DFT results

We ran HSE06+D3 on HfS$_3$SeTi (space group Pm) (+1% biaxial strain in the (100) plane) and found that its length of lattice vector a is 5.998 Å, its lattice parameter b is 3.573 Å, its lattice constant c is 6.185 Å, its crystallographic density D$_x$ is 5.030 g/cm3, its avg. NN distance r$_{NN}$ is 2.473 Å and its shortest center-to-vertex distance in the S coordination polyhedron is 2.444 Å.
When CuGeLa (space group P$\bar{6}$m2) is calculated with MACE-MPA-0 (machine-learned potential), the lowest Γ-point phonon frequency excluding acoustic modes (imaginary reported as negative) is 92.74 cm⁻¹.